| Formula | Case | Theory | Remark | Core-level Mo 3d5/2 binding energy (from the Fermi level, calibrated to one measured line) [eV] | Core-level Mo 3d5/2 binding-energy shift (relative to the substrate's own line) [eV] | Initial-state part of the Mo 3d5/2 shift (relative to the substrate's own line) [eV] | Final-state (screening) part of the Mo 3d5/2 shift (relative to the substrate's own line) [eV] |
|---|---|---|---|---|---|---|---|
| clean Mo(110) surface | surface Mo atom (bonded to 10 Mo, and to 3 C of the adsorbate; 0.2 Å above the adsorbate-free surface's top heavy atom) beside intact adsorbed hexafluorobutadiene, adsorbed at a surface density of 0.89 × 10¹⁴ per cm² | r2SCAN ΔSCF on r2SCAN+rVV10 geometries | its lab check passed, but had no case like this; at best metastable, as a reacted form is lower | 227.85 | -0.05 | -0.07 | 0.02 |